DFT results

rhombohedral Zn3Cd2S2Te3 in R3m, No. 160, pressure: 1.5 GPa by DFT-HSE06 => softest optical mode frequency at q = 0 (negative if unstable) 25.41 1/cm
rhombohedral CuGeAsTe in R3m, No. 160, at the lattice parameters of CuSiAsTe by DFT-r2SCAN (remark: without LO-TO splitting) => ω_max(Γ) 262 1/cm